Computed values

Q: What does MACE-MPA-0 (machine-learned potential) give for NaAgGeS3 (space group P21, no. 4)?
A: The cell volume per atom is 24.6 Å3/atom.

Q: What does MACE-MPA-0 (machine-learned potential) give for HfTi2SiO8 (space group Pm)?
A: The cell volume per atom is 10.5 Å3/atom.